Ru-doped 2H-MoTe2 (P63/mmc) with 4.17% of Mo sites substituted (5.4×10²⁰ cm⁻³), bulk, supercell with neutral dopants, fixed undoped r2SCAN+rVV10 lattice, Wyckoff site symmetry mm2, spin-orbit coupling omitted by TASK on r2SCAN+rVV10 geometries (remark: not checked against measurements; another form is close in energy, and other methods may prefer it) => computed average second-lowest impurity-band energy in the gap above the valence-band edge 1.02 eV, computed lower edge of the second-lowest in-gap impurity band relative to the valence band maximum 0.94 eV, computed top of the second-lowest impurity-state band lying in the gap relative to the valence band maximum 1.07 eV, fraction of states filled in the second-lowest impurity band in the band gap 0.0 %, fraction of the second-lowest impurity band in the gap localized on Ru 21 %, localization on the atoms neighbouring Ru of the second-lowest in-gap impurity band 12 %